Within ωB97M-V//ωB97X-D3(BJ), the gas-phase protolysis Ni(CH2CHCH2)Cp + HI → NiCpI + CH3CHCH2 is found to have an Eckart tunnelling correction κ (triplet path, highest transition state, 100 °C) of 1, an Eckart tunnelling correction κ (triplet path, highest transition state, 200 °C) of 1, an Eckart tunnelling correction κ (triplet path, highest transition state, 300 °C) of 1 and an Eckart tunnelling correction κ (triplet path, highest transition state, 400 °C) of 1.

Within ωB97M-V//ωB97X-D3(BJ), the gas-phase abstraction Ir(EtCp)(chd) + OH → Ir(cyclo[CH2CHCHCHCHCH])(EtCp) + H2O (chd: 1,3-cyclohexadiene) is found to have an Eckart tunnelling factor κ at 100 °C for the highest TS of 1, an Eckart tunnelling factor κ at 200 °C for the highest TS of 1, an Eckart tunnelling factor κ at 300 °C for the highest TS of 1 and an Eckart tunnelling factor κ at 400 °C for the highest TS of 1.

Within ωB97M-V//ωB97X-D3(BJ), the gas-phase ligand exchange SiH(CH3)3 + Al(CH3)3 → Si(CH3)4 + AlH(CH3)2 is found to have an Eckart tunnelling factor κ at 100 °C for the highest TS of 1, an Eckart tunnelling factor κ at 200 °C for the highest TS of 1, an Eckart tunnelling factor κ at 300 °C for the highest TS of 1 and an Eckart tunnelling factor κ at 400 °C for the highest TS of 1.

the gas-phase ligand exchange TiF4 + BCl3 → TiClF3 + BCl2F was studied in ωB97M-V//ωB97X-D3(BJ), where its Eckart tunnelling factor κ at 100 °C for the highest TS equals 1, its Eckart tunnelling factor κ at 200 °C for the highest TS equals 1, its Eckart tunnelling factor κ at 300 °C for the highest TS equals 1 and its Eckart tunnelling factor κ at 400 °C for the highest TS equals 1.

Within ωB97M-V//ωB97X-D3(BJ), the gas-phase oxygen transfer MoCp2 + N2O → MoOCp2 + N2 (remark: spin-contaminated) is found to have an Eckart-barrier tunneling enhancement factor at the highest saddle point of the singlet route at 100 °C of 1, an Eckart-barrier tunneling enhancement factor at the highest saddle point of the singlet route at 200 °C of 1, an Eckart-barrier tunneling enhancement factor at the highest saddle point of the singlet route at 300 °C of 1 and an Eckart-barrier tunneling enhancement factor at the highest saddle point of the singlet route at 400 °C of 1.

Within ωB97M-V//ωB97X-D3(BJ), the gas-phase abstraction SiH(N(CH3)2)3 + H → Si(N(CH3)2)3 + H2 is found to have an Eckart tunnelling factor κ at 100 °C for the highest TS of 1.7, an Eckart tunnelling factor κ at 200 °C for the highest TS of 1.4, an Eckart tunnelling factor κ at 300 °C for the highest TS of 1.3 and an Eckart tunnelling factor κ at 400 °C for the highest TS of 1.2.

the vapor-phase conversion of SiHCl3 and SiH2Cl2 into SiCl4 and SiH3Cl by exchange of ligands was studied in ωB97M-V//ωB97X-D3(BJ), where its Eckart tunnelling factor κ at 100 °C for the highest TS equals 1, its Eckart tunnelling factor κ at 200 °C for the highest TS equals 1, its Eckart tunnelling factor κ at 300 °C for the highest TS equals 1 and its Eckart tunnelling factor κ at 400 °C for the highest TS equals 1.

Within ωB97M-V//ωB97X-D3(BJ), the gas-phase ligand exchange Ir(acac)(CO)2 + AlH3 → IrH(CO)2 + AlH2(acac) (acac: acetylacetonate) is found to have an Eckart tunnelling factor κ at 100 °C for the highest TS of 1, an Eckart tunnelling factor κ at 200 °C for the highest TS of 1, an Eckart tunnelling factor κ at 300 °C for the highest TS of 1 and an Eckart tunnelling factor κ at 400 °C for the highest TS of 1.

Within ωB97M-V//ωB97X-D3(BJ), the gas-phase ligand exchange NbCl5 + Al(C2H5)3 → Nb(C2H5)Cl4 + Al(C2H5)2Cl is found to have an Eckart tunnelling factor κ at 100 °C for the highest TS of 1, an Eckart tunnelling factor κ at 200 °C for the highest TS of 1, an Eckart tunnelling factor κ at 300 °C for the highest TS of 1 and an Eckart tunnelling factor κ at 400 °C for the highest TS of 1.

Within ωB97M-V//ωB97X-D3(BJ), the gas-phase reaction HfCl4 + Si(NH2)4 → Hf(NHSi(NH2)3)Cl3 + HCl (second reactant: a molecular model of an amino group; surface modeled: silicon nitride) (remark: another of the model's groups binds in the highest saddle, which may lie too low) is found to have an Eckart tunnelling factor κ at 100 °C for the highest TS of 1, an Eckart tunnelling factor κ at 200 °C for the highest TS of 1, an Eckart tunnelling factor κ at 300 °C for the highest TS of 1 and an Eckart tunnelling factor κ at 400 °C for the highest TS of 1.

the gas-phase oxidative addition Rh(C2H4)Cp + H2 → RhH2(C2H4)Cp was studied in ωB97M-V//ωB97X-D3(BJ), where its Eckart tunnelling factor κ at 100 °C for the highest TS equals 1, its Eckart tunnelling factor κ at 200 °C for the highest TS equals 1, its Eckart tunnelling factor κ at 300 °C for the highest TS equals 1 and its Eckart tunnelling factor κ at 400 °C for the highest TS equals 1.

the gas-phase protolysis Ru(CH3)Cp(CO)2 + N2H4 → Ru(NH2NH)Cp(CO)2 + CH4 was studied in ωB97M-V//ωB97X-D3(BJ), where its Eckart tunnelling factor κ at 100 °C for the highest TS equals 7, its Eckart tunnelling factor κ at 200 °C for the highest TS equals 2.8, its Eckart tunnelling factor κ at 300 °C for the highest TS equals 1.9 and its Eckart tunnelling factor κ at 400 °C for the highest TS equals 1.6.